Computed values

Compound & Symmetry & Case & Functional & Result \\
\hline
BeHgS$_{2}$ & P4/mmm, #123 & - & PET-MAD-S 1.6 (machine-learned potential) & volume per atom 18 A^3/atom \\
InTe & P6$_{3}$/mmc, #194 & constrained to the InSe lattice & DFT (LDA) & lowest zone-center optical phonon frequency (negative if imaginary) 17.42 cm-1 \\
Fe$_{3}$PtNi$_{3}$ & R3m, #160 & under biaxial strain of +2.4% in the (0001) plane & DFT-PBE & lattice parameter a 2.667 Å; c 42.91 Å; theoretical density 10.15 g cm⁻³; avg. NN distance r$_{NN}$ 2.501 Å; shortest Ni–neighbor distance in the first coordination shell 2.463 Å; maximum first-shell bond length around nickel 2.709 Å \\
In$_{4}$GaBAs$_{6}$ & Cm, #8 & - & PET-OMAD-S (machine-learned potential) & Debye temperature (elastic) 261.4 K \\
Ca$_{3}$Mn$_{2}$O$_{7}$ & Cmcm, #63 & (001)-plane biaxial strain: -3.6%, cell clamped out of plane & DFT (LDA) & largest atomic spin magnetic moment 2.700 Bohr magnetons \\
NiCu$_{3}$ & R$\bar{3}$m, #166 & under biaxial strain of +1% in the (0001) plane & DFT-r2SCAN & N(E) within ~0.2 eV of E$_{F}$ 0.514 states/eV per atom; average Fermi velocity 5.525 10⁵ m/s \\
MnCuTe$_{2}$ & P$\bar{3}$m1, #164 & - & PET-OMat-S (machine-learned potential) & shear modulus (VRH average) 11.91 GPa; polycrystalline Young's modulus (Hill) 33.40 GPa; C$_{11}$ 79.43 GPa; C$_{12}$ 49.73 GPa; C$_{13}$ 46.90 GPa; C$_{33}$ 68.70 GPa \\
Nb$_{2}$WMoS$_{8}$ & Pmm2, #25 & - & revTPSS & computed energy gap 0.0 eV \\
Rb$_{2}$Cu$_{2}$SeTe & P4mm, #99 & - & PET-OMAD-S (machine-learned potential) & volume per atom 26 A^3/atom \\
Ru2PtCoAl2 & P4mm & - & SevenNet-0 (machine-learned potential) & volume per atom 13 A^3/atom \\
WHf2SiO8 & P3m1 & at 4 GPa & DFT-PBEsol & N(E) within ~0.4 eV of E$_{F}$ 0.365 states/eV per atom \\
Al$_{4}$TeSe$_{2}$S & P3m1, #156 & - & PBE+D3(BJ) & CBM effective mass 0.46 m0 \\